rev-vdW-DF2 predicts that NH2NH on Ru(0001) with 11.8 preadsorbed F atoms per nm² (1.02 nm² cell) has a shortest bond from adsorbate N to surface Ru of 2.09 Å, a N-H bond length within the adsorbate of 1.04 Å and a N-N bond length within the adsorbate of 1.43 Å.